compound	space group	case	functional	remark	magnetic-ion contribution to the states at the poorer edge of that gap [%]
hausmannite (trimanganese tetroxide)	-	-	PBEsol+DMFT at 600 K	-	63
FeTi2O2(PO4)2	P21/c	-	PBEsol+DMFT at 600 K	-	1
Er2O7V2	Fd-3m, cubic	-	PBEsol+DMFT at 600 K	4f levels left out	85
mullite-type Bi2Fe4O9	-	-	PBEsol+DMFT at 600 K	-	6
KCuPO4·H2O	P21/c, monoclinic	double counting: following, bands: pbesol, kelvin: 600	PBEsol+DMFT at 600 K	-	58
erbium nickelate	Pnma, orthorhombic	-	r2SCAN+DMFT at 600 K	4f levels left out	11
Dy3NiGaSe7	P63	-	r2SCAN+DMFT at 600 K	4f levels left out	19
Ca2O7Ru2	Fd-3m, cubic	-	PBEsol+DMFT at 600 K	-	0.00
Fe2O5Te	P21/c, monoclinic	-	PBEsol+DMFT at 600 K	-	42
MgNi4O8	R-3m, rhombohedral	double counting: following, bands: r2scan, kelvin: 600	r2SCAN+DMFT at 600 K	-	0.00
Ba2Cr2F11Tl	I4/mmm, tetragonal	-	r2SCAN+DMFT at 600 K	-	86
perovskite rubidium manganese trifluoride	Pm-3m, cubic	-	PBEsol+DMFT at 600 K	-	0.00